DFT results

Q: What does a mean-field microkinetic model on r²SCAN+rVV10//rev-vdW-DF2 (worse than guessing on published processes) give for thermal ALD of TiAl on Al-terminated γ-TiAl(110) from Ti(N(CH3)2)2Cl2, then Al(CH3CH(CH2)CH3)3 (doses: 10 Pa for 2 s then 100 Pa for 10 s, with 5 s purges) (remark: this model missed its lab check; growth from the precursor alone may be false; the model has no sink for the precursor's carbon, so any that stays limits growth; saturation is unsure, as dense layers rebuild the surface; the slab's lower magnetic state isn't used; no growth of TiAl, with solid C favoured; that may be false, as this functional puts deposition too far uphill; the co-reactant alone keeps depositing its own metal; not yet steady)?
A: The net per-cycle Al growth at 300 °C is 0.058 atoms/nm² and the net per-cycle Ti growth at 300 °C is 0.00 atoms/nm².

Q: What does a mean-field microkinetic model on rev-vdW-DF2 (worse than guessing on published processes) give for Al3Ta deposition by thermal ALD with successive exposures of aluminum-terminated Al3Ta(110) to Ta(CH3)3Cl2, Al(N(CH3)2)3 and H2 (doses: 10 Pa for 2 s then 100 Pa for 10 s then 100 Pa for 10 s, with 5 s purges) (remark: this model missed its lab check; growth from the precursor alone may be false; the model has no sink for the precursor's carbon, so any that stays limits growth; saturation is unsure, as dense layers rebuild the surface; no growth of Al3Ta, with solid TaC favoured; that may be false, as this functional puts deposition too far uphill)?
A: The net per-cycle Al growth at 100 °C is 0.00 atoms/nm² and the net per-cycle Ta growth at 100 °C is 0.00 atoms/nm².

Q: What does a mean-field microkinetic model on RPBE//rev-vdW-DF2 (worse than guessing on published processes) give for Ni(CO)4/AlCl3/H2 thermal ALD of NiAl (dosed in that order) on Al/Ni-terminated NiAl(110) (doses: 10 Pa for 2 s then 100 Pa for 10 s then 100 Pa for 10 s, with 5 s purges) (remark: this model missed its lab check; growth from the precursor alone may be false; the model has no sink for the precursor's carbon, so any that stays limits growth; no growth of NiAl; that may be false, as this functional puts deposition too far uphill)?
A: The net per-cycle Al growth at 100 °C is 0.00 atoms/nm², the net per-cycle Ni growth at 100 °C is 0.00 atoms/nm², the net per-cycle Al growth at 200 °C is 0.00 atoms/nm², the net per-cycle Ni growth at 200 °C is 0.00 atoms/nm², the net per-cycle Al growth at 300 °C is 0.00 atoms/nm² and the net per-cycle Ni growth at 300 °C is 0.00 atoms/nm².

Q: What does a mean-field microkinetic model on r²SCAN+rVV10//rev-vdW-DF2 (worse than guessing on published processes) give for thermal ALD of RhAl on Al/Rh-terminated RhAl(110) from RhF6, then Al(N(CH3)2)3, then H2 (doses: 10 Pa for 2 s then 100 Pa for 10 s then 100 Pa for 10 s, with 5 s purges) (remark: this model missed its lab check; saturation is unsure, as dense layers rebuild the surface; self-limited growth, off the film's composition, with solid AlF3 favoured; not yet steady; the outcome rests on a by-product's vapour pressure, which is very unsure)?
A: The net per-cycle Al growth at 200 °C is 0.00 atoms/nm² and the net per-cycle Rh growth at 200 °C is 0.72 atoms/nm².

Task: estimate the a mean-field microkinetic model on RPBE//rev-vdW-DF2 (worse than guessing on published processes) result for thermal ALD of CoAl on Al/Co-terminated CoAl(110) from Co(acac)2, then Al(N(CH3)2)3, then H2 (doses: 10 Pa for 2 s then 100 Pa for 10 s then 100 Pa for 10 s, with 5 s purges, acac: acetylacetonate) (remark: this model missed its lab check; the model has no sink for the precursor's carbon, so any that stays limits growth; no growth of CoAl, with solid AlN favoured; that may be false, as this functional puts deposition too far uphill).
Answer: net per-cycle Al growth at 100 °C 0.00 atoms/nm², net per-cycle Co growth at 100 °C 0.00 atoms/nm², net per-cycle Al growth at 200 °C 0.00 atoms/nm², net per-cycle Co growth at 200 °C 0.00 atoms/nm², net per-cycle Al growth at 300 °C 0.00 atoms/nm² and net per-cycle Co growth at 300 °C 0.00 atoms/nm²

Q: What does a mean-field microkinetic model on r²SCAN+rVV10//rev-vdW-DF2 (worse than guessing on published processes) give for thermal ALD of RuAl on Al-terminated RuAl(100) from Ru(acac)2(CO)2, then AlH(CH3)2 (doses: 10 Pa for 2 s then 100 Pa for 10 s, with 5 s purges, acac: acetylacetonate) (remark: this model missed its lab check; the model has no sink for the precursor's carbon, so any that stays limits growth; some by-products' volatility is assumed; no growth of RuAl, with solid Al2O3 favoured; that may be false, as this functional puts deposition too far uphill; not yet steady)?
A: The net per-cycle Al growth at 100 °C is 0.00 atoms/nm² and the net per-cycle Ru growth at 100 °C is 0.00 atoms/nm².

Q: What does a mean-field microkinetic model on r²SCAN+rVV10//rev-vdW-DF2 (worse than guessing on published processes) give for thermal ALD of Al3Sc on Al/Sc-terminated Al3Sc(111) from Sc(N(CH3)2)3, then Al(CH3)2Cl, then H2 (doses: 10 Pa for 2 s then 100 Pa for 10 s then 100 Pa for 10 s, with 5 s purges) (remark: this model missed its lab check; growth from the precursor alone may be false; the model has no sink for the precursor's carbon, so any that stays limits growth; saturation is unsure, as dense layers rebuild the surface; no growth of Al3Sc, with solid ScN favoured; that may be false, as this functional puts deposition too far uphill; not yet steady)?
A: The net per-cycle Al growth at 100 °C is 0.00 atoms/nm² and the net per-cycle Sc growth at 100 °C is 0.0065 atoms/nm².

Task: estimate the a mean-field microkinetic model on r²SCAN+rVV10//rev-vdW-DF2 (worse than guessing on published processes) result for thermal ALD of CuAl2 on Al-terminated θ-CuAl2(001) from Cu(P(CH3)3)Cp, then Al(CH3CH(CH2)CH3)3 (doses: 10 Pa for 2 s then 100 Pa for 10 s, with 5 s purges) (remark: this model missed its lab check; the precursor already loosens a ligand as it lands; the model has no sink for the precursor's carbon, so any that stays limits growth; saturation is unsure, as dense layers rebuild the surface; the cycles deposit an excess of the co-reactant's metal, off the film's composition, with solid C favoured; the amount may depend on the film's assumed reach; the co-reactant alone keeps depositing its own metal).
Answer: net per-cycle Al growth at 300 °C 470000 atoms/nm² and net per-cycle Cu growth at 300 °C 17 atoms/nm²